Calculated properties

1. α-cristobalite SiO2(101) with 4.9 single silanols per nm², band of the bend of OH bonded to Si (mixed with the Si-O stretch of OH bonded to Si; motion of the slab's own bonds; 3 modes per cell) at the reacting site after the step O-SiMe3* + HfCl4 → O-HfCl3* + SiMe3Cl (earlier: SiMe3(NMe2) binds at O-H and loses NMe2 as HNMe2), 1.6 nm² cell: r2SCAN+rVV10 (remark: such values missed their lab check in r2SCAN+rVV10; the product may have lower forms; less sure, as it couples to atoms that were held) ω_harm (intensity-weighted mean) 878 cm-1
2. monoclinic HfO2 (space group P21/c), Ba on Hf's site, charge -1, spin 1/2, about C1 symmetry, nucleus: Hf with 7 O at 2.02 to 2.32 Å, 2.12 Å from the atom with the most spin: r2SCAN on HSE06 geometries (remark: this charge is never the stable one; the isotropic part lacks core polarization) isotropic component of the ¹⁷⁷Hf hyperfine tensor -7.33 MHz, ¹⁷⁷Hf anisotropic hyperfine parameter b (A∥ = a + 2b) 1.48 MHz